First-principles data

Hg₃SeTe₂(010) surface (space group No. 44), 20.3 Å slab by Stillinger-Weber (force field) → surface energy 0.44 J/m2
ZrCuGe (space group No. 129), Pt_Cu, substituted fraction x = 1/8 by GGA-PBEsol → substitution energy -0.79 eV
Al₄Zr₂C₅ (space group No. 12), Br_C (next to 6 Zr), substituted fraction x = 1/15 by HSE → density of states within about 0.4 eV of the Fermi level 0.119 states/eV per atom
TaMoS₂Se₂ (space group No. 26) by rVV10 → density of states within about 0.4 eV of the Fermi level 0.548 states/eV per atom